Calculations on HfSiSe (hafnium silicon selenide) (No. 129) with r2SCAN yield a formation enthalpy of -1.1 eV per atom.

Calculations on BaLaIr4Sn4 (P4mm) with PBE yield a formation enthalpy of -0.5 eV per atom.

With r2SCAN+rVV10, we obtain for a (1 1 -1)-oriented CuLaS2 surface (No. 14) an IP of 4.9 eV.

With RPBE, we obtain for Al5CuNd3 (No. 10) (compare: mixture) (remark: 4f levels left out) a volume calculated with the RPBE functional of 23.25 Å3/atom and a RPBE formation energy of -0.441 eV per atom.